Simulation summary

Formula & Symmetry & Theory & Length of lattice vector a [Å] & c [Å] & Mass density [g/cm3] & Average nearest-neighbour interatomic distance [Å] & Mean Cu–neighbor distance (4 nearest neighbors) [Å] \\
\hline
tetragonal AuCu$_{2}$PSe$_{4}$ & I$\bar{4}$2m, no. 121 & r2SCAN & 5.710 & 10.60 & 6.448 & 2.350 & 2.397 \\